First-principles data

PBEsol gives the band of the rock of CH3 bonded to N (mixed with the rock of CH3 bonded to C; the higher in wavenumber of 2 such; one mode per cell) at the reacting site after the step Si-H* + Hf(NEtMe)4 → Si-NEtMe* + HfH(NEtMe)3 on Si(100)-(2×1) with the dangling bond of each dimer atom saturated by H (A_cell = 1.2 nm²) (remark: not checked against measurements; the product may have lower forms; rough, from few k-points) a total in-plane IR intensity per cell (both components added) of 23 km/mol. PBEsol gives the band of the antisymmetric Si-O stretch of O bonded to Hf and two Si (the higher in wavenumber of 2 such; one mode per cell) at the reacting site after the step HfCl4 → HfCl3* + Cl* on bare α-quartz SiO2(0001), closed by siloxane bridges (A_cell = 1.4 nm²) (remark: not checked against measurements; the product may have lower forms; rough, from few k-points) a total in-plane IR intensity per cell (both components added) of 410 km/mol.